Simulation summary

Q: What does DFT (r2SCAN) give for Fr2KZnF6 (#225)?
A: The states at Fermi level with spin-orbit coupling is 0.89 per eV per atom.

Q: What does r2SCAN+U give for Na2NiOsO6 (#14)?
A: The calculated band gap is 1.26 eV.